First-principles data

## amorphous In-Zn oxide (In:Zn = 1:5), O atom (bonded to 1 In and 3 Zn; 2.56 Å from the defect) at interstitial H (charge -1; as H on metal; nearest metals Zn at 1.7 Å, Zn at 1.7 Å, Zn at 2.6 Å, In at 2.6 Å and In at 3.3 Å)
r2SCAN meta-GGA results
remark: such values missed their lab check; a learned potential made the glass; usually not the lowest form at this charge; the sign means little, as η is near 1
NQCC C_Q for ¹⁷O: -3.87 MHz
quadrupolar asymmetry parameter ηQ: 0.96

## rhombohedral Bi2Te3 (R-3m), Pd on Bi's site, in the growth that favours it most, with chemical potentials relative to the elements of -0.54 eV for Pd and -0.29 eV for Bi
r²SCAN+rVV10 with HSE06 band edges results
remark: not checked against measurements
defect formation energy at the valence band maximum (q = 0): 1.23 eV
defect formation energy at the valence band maximum (q = -1): 1.74 eV
defect formation energy at the valence band maximum (q = -2): 2.51 eV
defect formation energy at the valence band maximum (q = -3): 3.11 eV
formation energy (EF = Eg/2): 1.23 eV

## amorphous In-Ga mixed oxide with a molar In-to-Ga ratio of 1:2, In atom (bonded to 5 O at 2.05 to 2.55 Å), defect-free quenched configuration #8
HSE06 on r²SCAN geometries results
remark: such values missed their lab check, which had only other elements; a learned potential made the glass
¹¹⁵In quadrupolar coupling constant C_Q: -307 MHz

## N(CH3)2 adsorbed on Al-terminated γ-TiAl(110) precovered with 17.5 Al per nm², 1.37 nm² of surface per periodic cell
rev-vdW-DF2 results
nearest surface Al distance from adsorbate N: 2.02 angstrom
d(C–H) in the adsorbate: 1.10 angstrom
d(C–N) in the adsorbate: 1.49 angstrom

## gas-phase abstraction Ru(PhEt)(chd) + F → Ru(cyclo[CH2CHCHCHCHCH])(PhEt) + HF, PhEt: ethylbenzene, chd: 1,3-cyclohexadiene
transition-state theory with Eckart tunneling on ωB97M-V//ωB97X-D3(BJ) results
remark: not checked against measurements; in ωB97M-V at 300 °C it's limited by collisions, so only an upper bound; overstated, as the saddle lies below the reactants
log10(k∞/cm³ molecule⁻¹ s⁻¹) at 100 °C: -9.3
log10(k∞/cm³ molecule⁻¹ s⁻¹) at 200 °C: -9.2
log10(k∞/cm³ molecule⁻¹ s⁻¹) at 300 °C: -9.2
log10(k∞/cm³ molecule⁻¹ s⁻¹) at 400 °C: -9.2

## cubic SrTiO3 (Pm-3m) containing 2.1×10²¹ cm⁻³ substitutional Sb on Ti sites (12.5% site fraction), non-SOC calculation, ordered array of neutral impurities, host at its undoped r2SCAN lattice constants
HSE06 on r²SCAN geometries results
remark: not checked against measurements; forms that distort the whole host were lower; the Fermi level is uncertain
EF − EC: 0.356 eV

## otherwise clean (110)-oriented InAs surface, reaction PH2* + H* → PH* + H2(g) (elimination from an adsorbed fragment; the group's H leaves with the other site's H, and its P atom bonds to that site) at two bonded surface atoms (In-PH2 and As-H), cell cross-section 1.57 nm² parallel to the surface
r²SCAN+rVV10 results
remark: the surface rearranged as it relaxed
product-state bond length of the newly formed P–As bond: 2.37 angstrom

## the reaction TiCpCl3(g) + 7/2 SiH3CH3(g) → TiSi2(s) + 17/6 CH3CCH(g) + 3/2 SiCl2(g) + 22/3 H2(g)
r²SCAN+rVV10//rev-vdW-DF2 results
remark: this method missed its lab check, putting depositions too far uphill
electronic reaction energy ΔEr: 10.66 eV
Gibbs free energy of reaction at 200 °C and 1 bar partial pressure of each gas: 5.48 eV
Gibbs free energy of reaction at 300 °C and 1 bar partial pressure of each gas: 4.57 eV
Gibbs free energy of reaction at 400 °C and 1 bar partial pressure of each gas: 3.64 eV

## ordered Hf0.5Zr0.5O2 (Cmmm), Co substitutional on Hf (CoHf)
DD-RSH-CAM results
remark: less sure for a partly filled d or f shell; this method missed its lab check
(2-/1-) double acceptor level above the valence band: 2.55 eV
(2-/1-) double acceptor level below the conduction band: 3.97 eV

## (2×1)-reconstructed Ge(100) surface with each dimer atom capped by a single H, etch step (*Ge)2(*GeH)GeF + HCl(g) → (*Ge)2GeClF + *GeH2 (HCl breaking the Ge-Ge dimer bond), computational cell spanning 1.28 nm² in the surface plane
RPBE//r²SCAN+rVV10 results
remark: r2SCAN+rVV10 missed its lab check on barriers
Ea (from the adsorbed state): 1.33 eV

## V_O–H complex near the a-SiO2/β-Ga2O3(-201) interface, β-Ga2O3, d = 1.0 Å from interface 1
HSE06 hybrid DFT results
remark: one site in one model; a metastable level; the passivant doesn't stay bonded at the defect; the defect moves or rebonds away from this site; its depth differs with its charge; this method missed its lab check
(+2/+1) CTL referenced to the VBM of β-Ga2O3: 2.08 eV

## bare TiN(100), C atom (bonded to 3 H and N) of intact adsorbed HNEtMe, coverage 0.86 per nm²
RPBE ΔSCF on r²SCAN+rVV10 geometries results
remark: its lab check passed, but had no case like this; the hole is probably overscreened in this small cell
C 1s binding energy (referenced to the Fermi level, calibrated to one measured line): 287.00 eV

## Cu-Sn compound Cu3Sn (Pmmn), D0ₐ-type (b < c < a), shear on the (001) plane in the [010] direction, all other stresses relaxed to zero
r2SCAN meta-GGA results
volume strain εV under 14% applied shear strain: 1.0 %
volume strain εV under 17.5% applied shear strain: 0.3 %

## α-cristobalite SiO2(101) with 4.9 single silanols per nm², band of the O-H stretch of OH bonded to Hf (the highest in wavenumber of 3 such; one mode per cell) at the reacting site after the step O-Hf(C5H5)(OH)2* + H2O → O-Hf(OH)3* + CpH (earlier: HfCp(NMe2)3 binds at O-H and loses NMe2 as HNMe2, then H2O replaces the grafted group's NMe2 with OH, releasing HNMe2 (twice)), 1.6 nm² cell
r²SCAN+rVV10 results
remark: such values missed their lab check in r2SCAN+rVV10; the product may have lower forms
harmonic frequency ω: 3940 1/cm
ν_anh (Morse estimate): 3754 1/cm
harmonic frequency with H replaced by D: 2873 1/cm

## H3PO4-mediated splitting of the Al–O bond in the Al(OH)2(H2O)-OSi(OH)3 cluster model of aluminum silicate in aqueous media, microsolvated by 3 extra waters, 1 mol/L etchant, metal binds the entering ligand first
LC-ωPBE-D3(BJ)/SMD//B3LYP-D4 results
remark: this method missed its lab check; the metal has fewer neighbors than in many solids, so may react far more easily than its film; the metal may hold too few waters; ωB97M-V's barriers on metals are below measured ones; forms with a further bridge, which can be much lower, were left out
activation free energy at 25 °C (largest rise from the reactants or any earlier minimum): 46.9 kJ/mol
decadic logarithm of the Eyring–Polanyi rate per bond in s⁻¹ at 25 °C with etchant at 1 mol dm⁻³: 4.6

## gallium arsenide, Be substitutional on Ga (BeGa), charge -1, atom: Ga with 4 As at 2.45 to 2.47 Å, 3.9 Å from the defect
PBEsol ΔSCF on r²SCAN geometries results
remark: such values missed their lab check, which had only other elements; one k-point can split like atoms by about 0.3 eV
Ga 2p core-level shift (CLS) referenced to the ideal bulk crystal: -0.25 eV

## bare W(110), surface W atom (bonded to 10 W, and to C of the adsorbate; level with the adsorbate-free surface's top heavy atom; one of 2 alike) beside intact adsorbed benzaldehyde, coverage 0.88 per nm²
r²SCAN on r²SCAN+rVV10 geometries results
Bader charge on W in the ground state: 0.11 e
Bader charge of W with the core hole (hole charge included): -0.47 e

## Zn2SnO4 (P4122), interstitial F, in the growth that favours it most, with chemical potentials relative to the elements of -2.81 eV for F
r²SCAN with HSE06 band edges results
remark: a lower state may be missing; the guest may have taken a host atom's site; not checked against measurements
defect formation energy at the valence band maximum (q = +2): 0.38 eV
defect formation energy at the valence band maximum (q = +1): 1.48 eV

## amorphous Ga-Zn mixed oxide with a molar Ga-to-Zn ratio of 5:1, O atom (bonded to 2 Ga and 1 Zn; 3.39 Å from the defect) at an O vacancy holding two H (charge 0; as two H on metals; the missing O was bonded to 3 Ga; nearest metals Ga at 1.7 Å, Ga at 1.9 Å, Ga at 2.3 Å, Ga at 3.3 Å and Ga at 3.4 Å)
r2SCAN meta-GGA results
remark: not checked against measurements; a learned potential made the glass; with the core hole its sign may differ
O 1s XPS binding energy shift (initial-state approximation) referenced to the mean of all O sites in the defect-free film: 0.27 eV
O 1s binding energy shift without final-state effects, relative to the same atom in the absence of the defect: 0.00 eV

## aqueous [Co(NO3)2(H2O)4]⁺ ion, octahedral, singlet, ligand bound by 2 O; ligand, in any protonation state: nitrate
ωB97M-V/SMD//B3LYP-D4 with no outer waters results
IAO-derived charge on the cobalt atom: 1.49 e
mean IAO partial charge per coordinated NO3: -0.65 e
IAO charge per coordinated H2O (avg.): 0.20 e
IAO charge on the most positive H: 0.456 e

## zincblende boron nitride, B-on-N antisite defect (BN), spin magnetic moments of 0 and 1 μB in charge states +2 and +1, respectively
HSE06 hybrid DFT results
remark: the spin is unsure
mass-weighted atomic displacement between the relaxed +2 and +1 charge states: 0.91 amu^½ Å
largest shift in atomic position between the relaxed +2 and +1 charge states: 0.21 angstrom

## AlN in the wurtzite structure with 4.17% C and 4.17% O anion substitution, homogeneous ferroelectric switching via the layered hexagonal (h-BN-like) state, Al48C2N44O2 supercell, zero external stress
r²SCAN+rVV10 results
remark: this method missed its lab check; real films switch at far lower fields
forward-switching intrinsic Ec, from the steepest gradient of the energy–polarization path: 27.6 MV/cm
theoretical intrinsic coercivity from the steepest slope of the polarization-reversal path, backward: 27.6 MV/cm

## theta-phase CuAl2, (112)[1-10] symmetric tilt GB, Ta on Al site, solute on the Al site 3.1 Å away from the interface plane, boundary area of 0.83 nm² per solute atom
r2SCAN meta-GGA results
remark: not checked against measurements
segregation energy relative to a substitutional site in bulk CuAl2 (negative = favorable segregation): -0.17 eV

## β-Si3N4(0001) with 6.0 NH2/nm² and 6.0 NH/nm², band of the free N-H stretch of hydrogen-bonded NH2 bonded to Hf and Si (one mode per cell) at the reacting site before the step N-HfCl(NH2)2* + NH3 → N-Hf(NH2)3* + HCl (earlier: HfCl4 binds at N-H and loses Cl as HCl, then NH3 replaces the grafted group's Cl with NH2, releasing HCl (twice)), cell covering 1.5 square nanometres
DFT (PBEsol) results
remark: not checked against measurements
infrared intensity I⊥ (per cell, field perpendicular to the surface plane): 8.9 km/mol

## hexagonal lanthanum oxide (P-3m1), O–Al defect pair (O_i–Al_La), charge +1, spin 1/2, about C1 symmetry, nucleus: O with 4 La at 2.36 to 2.41 Å and 1 O at 2.71 Å, 2.71 Å from the atom with the most spin
PBEsol on HSE06 geometries results
isotropic ¹⁷O hyperfine constant A_iso: -5.38 MHz
anisotropic part b of the ¹⁷O hyperfine interaction (A∥ = a_iso + 2b): -8.00 MHz
¹⁷O NQCC: -0.60 MHz
spin density integrated over the atom's Voronoi cell: 0.050 electrons

## an N vacancy near the interface of Si3N4 on GaN(1-100), 4.4 Å into the GaN from interface 2, at a site bonded to 4 Ga
HSE06 hybrid DFT results
remark: one site in one model; this method missed its lab check
vertical CTL from q = 0 to q = -1 with respect to the GaN VBM: 3.79 eV
ionic relaxation energy in charge state -1 after a vertical transition from charge state 0: 0.70 eV
vertical CTL from q = -1 to q = 0 with respect to the GaN VBM: 2.33 eV
ionic relaxation energy in charge state 0 after a vertical transition from charge state -1: 0.76 eV
ΔQ between the relaxed geometries of charge states 0 and -1: 3.0 amu^½ Å

## indium phosphide, vacancy–Se defect pair (VIn–SeP), charge -1, spin 1/2, about Cs symmetry, nucleus: In with 4 P at 2.54 to 2.57 Å, 2.55 Å from the atom with the most spin, mean of 2 alike
PBEsol on HSE06 geometries results
remark: the isotropic part lacks core polarization
¹¹⁵In isotropic hyperfine constant: -70.2 MHz
axial hyperfine parameter b for indium-115 (with A∥ = a + 2b): -1.70 MHz

## (2×1)-O on Mo(110), 0.5 ML, threefold hollow adsorption, band of the symmetric N-H stretch of weakly hydrogen-bonded NH2 bonded to two Mo (one mode per cell) at the reacting site after the step NH3 → NH2* + H* (NH3 dissociates at a bond to H), cell covering 1.1 square nanometres
rev-vdW-DF2 results
remark: such values missed their lab check in r2SCAN+rVV10; the product may have lower forms
harmonic frequency ω: 3271 1/cm

## hexagonal molybdenum ditelluride, K in an interstitial position (K_i)
DD-RSH-CAM results
remark: a lower state may be missing; this method missed its lab check
most positive stable charge state: 1 e
lowest stable charge state: 0.00 e

## sapphire (alumina), N–Hf defect pair (NO–HfAl), charge -1, spin 1/2, about C1 symmetry, nucleus: Al with 6 O at 1.85 to 2.00 Å, 3.46 Å from the atom with the most spin
PBEsol on HSE06 geometries results
remark: the isotropic part lacks core polarization
isotropic component of the aluminum-27 hyperfine interaction: 5.07 MHz
²⁷Al anisotropic hyperfine constant b (A∥ = a + 2b): 1.20 MHz

## 4H-silicon carbide (P6_3mc), O–Mg defect pair (O_i–Mg_Si), 4H polytype, charge 0, on the C site with 4 Si at 1.88 to 1.90 Å and the Si site with 4 C at 1.88 to 1.89 Å, atom: O with 1 C at 1.32 Å, 1 Si at 1.67 Å and 1 Mg at 1.97 Å, part of the defect
r2SCAN meta-GGA results
ground-state Bader charge of O: -1.46 e

## bare Cu(111), N atom (bonded to 2 C and Zr; N-C 1.45 Å, N-Zr 2.08 Å) of intact adsorbed Zr(NMe2)4, coverage 0.67 per nm²
PBEsol ΔSCF on r²SCAN+rVV10 geometries results
remark: not checked against measurements; the hole is probably overscreened in this small cell; a charge-transfer final state, so the main line may lie higher
N 1s XPS chemical shift vs. N bonded to 2 C and Zr in gas-phase Zr[N(CH3)2]4 (adsorbate-free surface work function added): 0.00 eV